Calculated properties

Crystal; Space group; System; Theory; Remark; Result
Zr3SSe2Te3; -; sheet; LDA; doubtful; electronic density of states near the Fermi level (within about 0.2 eV) 0.257 states/eV per atom
ZnCu2; I4/mmm; biaxially strained by +2% in the (001) plane; r2SCAN; -; frequency of the lowest Γ-point optical mode (negative values denote imaginary frequencies) 188.8 1/cm
TaWAl6; C2/m; -; LDA; -; electronic density of states near the Fermi level (within about 0.2 eV) 0.405 states/eV per atom
Ca2ZrSnO6; P4/mmm; pressure: 10 GPa; HSEsol; -; computed band-gap energy 4.8 eV